At the HSE06 level, oxygen interstitial in a-InGaZnO4 (O_a–O_b peroxo species when q = 0, r(O_a–Zn) = 1.94 Å, r(O_a–In) = 2.19 Å, r(O_b–In) = 2.16, 2.20, 2.30 Å) (remark: a learned potential made the glass; not checked against measurements, and a related check on crystals missed; a single hole may be bound too weakly; one site in one model) shows a (1-/0) acceptor level below the conduction band of 0.44 eV, a (2-/1-) double acceptor level below the conduction band of 1.01 eV, a (1-/0) acceptor level above the valence band of 2.14 eV and a (2-/1-) double acceptor level above the valence band of 1.57 eV. At the HISS level, O interstitial in amorphous In-Ga-O (In:Ga = 2:1) (site relaxing to an O–O peroxide dimer in the 0 charge state, with neighbors Ga at 1.98 Å and In at 2.26 Å on one end, two In at 2.22 and 2.24 Å on the other) (remark: a learned potential made the glass; not checked against measurements, and a related check on crystals missed; one site in one model) shows a (2-/0) transition level below the conduction band of 1.23 eV and a (2-/0) transition level above the valence band of 2.14 eV. At the r²SCAN+rVV10 + SOC level, Au on N's site in free-standing monolayer h-BN (remark: the conduction band edge is a weakly bound state; such values missed their lab check) shows a (1+/2+) double donor level below the conduction band of 6.67 eV, a (0/1+) donor level below the conduction band of 4.00 eV and a (1-/0) acceptor level below the conduction band of 0.66 eV. According to HISS, O interstitial in amorphous In-Ga-O (In:Ga = 1:2) (site that forms a peroxide in charge state 0, with one O bonded to Ga at 2.00 Å and In at 2.27 Å and the other to Ga at 1.91 and 2.02 Å) (remark: a learned potential made the glass; not checked against measurements, and a related check on crystals missed; a single hole may be bound too weakly; one site in one model) has a (1-/0) acceptor level below the conduction band of 1.44 eV, a (2-/1-) double acceptor level below the conduction band of 1.57 eV, a (1-/0) acceptor level above the valence band of 2.57 eV and a (2-/1-) double acceptor level above the valence band of 2.43 eV. According to DD-PBE0, interstitial H in amorphous In-Ga-Zn-O with an In:Ga:Zn atomic ratio of 1:1:2 (sample-averaged) (remark: a learned potential made the glass; not checked against measurements; some of its traps are shallow in r2SCAN, and may ionise in a larger cell) has a (+1/-1) charge transition level below the conduction band minimum, between the most stable site of each charge state of -0.09 eV.